Computed values

Compound  Space group  System  Method  Remark  Result
ordered Sn0.2Si0.8C  R3m  -  GFN1-xTB (tight binding)  without LO-TO splitting  highest Γ-point phonon frequency 876 1/cm
RuCoCu4Al6  P2/m  at a pressure of 1.5 GPa  PW91  -  average volume per atom 13.9 Å³ per atom